DFT results

When Al10As3P5Sb2 (space group Pm) is calculated with AM05 (remark: doubtful: it includes the strain energy of another functional's geometry), the energy relative to the composition-weighted average of Al5As4Sb and Al5P4Sb in their R-3m forms is 7.361 meV/atom.